Simulation summary

r²SCAN predicts that Zr4IrGa (I422) has an absolute value of eQV_zz/h at the gallium nucleus of 19.2 MHz and a maximum gallium nuclear quadrupole resonance (NQR) frequency of 9.61 MHz. r2SCAN+U gives CaFe₂HO₁₂P₃ (No. 14) an absolute value of eQV_zz/h at the hydrogen nucleus of 0.234 MHz and a maximum hydrogen nuclear quadrupole resonance (NQR) frequency of 0.182 MHz. r²SCAN gives CuPd₂Te₂ (No. 72) an absolute value of eQV_zz/h at the palladium nucleus of 23.5 MHz, a maximum palladium nuclear quadrupole resonance (NQR) frequency of 7.03 MHz, a tellurium electric field gradient (V_zz) of 4.88 ×10²¹ V/m² and a tellurium electric field gradient (EFG) asymmetry parameter of 0.52. r2SCAN+rVV10 gives GaI₃La₃ (No. 214) an absolute value of eQV_zz/h at the gallium nucleus of 1.24 MHz, a maximum gallium nuclear quadrupole resonance (NQR) frequency of 0.618 MHz, an iodine electric field gradient (V_zz) of 7.37 ×10²¹ V/m², an iodine electric field gradient (EFG) asymmetry parameter of 0.02, an absolute value of eQV_zz/h at the iodine nucleus of 123 MHz and a maximum iodine nuclear quadrupole resonance (NQR) frequency of 36.8 MHz. r²SCAN predicts that CrS₆Sc₃ (No. 148) has an absolute value of eQV_zz/h at the sulfur nucleus of 8.67 MHz and a maximum sulfur nuclear quadrupole resonance (NQR) frequency of 4.45 MHz. r²SCAN predicts that BaBiP₂Pd₄ (No. 123) has an absolute value of eQV_zz/h at the bismuth nucleus of 81.1 MHz, a maximum bismuth nuclear quadrupole resonance (NQR) frequency of 13.5 MHz, a phosphorus electric field gradient (V_zz) of -1.71 ×10²¹ V/m² and a phosphorus electric field gradient (EFG) asymmetry parameter of 0.00. r²SCAN gives Ca₂O₂P₃Sc₄ (No. 139) an absolute value of eQV_zz/h at the scandium nucleus of 26.5 MHz, a maximum scandium nuclear quadrupole resonance (NQR) frequency of 5.45 MHz, an oxygen electric field gradient (V_zz) of 0.08 ×10²¹ V/m², an oxygen electric field gradient (EFG) asymmetry parameter of 0.00, an absolute value of eQV_zz/h at the oxygen nucleus of 0.052 MHz and a maximum oxygen nuclear quadrupole resonance (NQR) frequency of 0.016 MHz. r²SCAN predicts that CaEuIn₄Rh₂ (No. 38) has an absolute value of eQV_zz/h at the europium nucleus of 211 MHz and a maximum europium nuclear quadrupole resonance (NQR) frequency of 58.7 MHz.